NbV<sub>3</sub>O<sub>8</sub> (Cm) by r2SCAN+U -> formation energy -2.62 eV per atom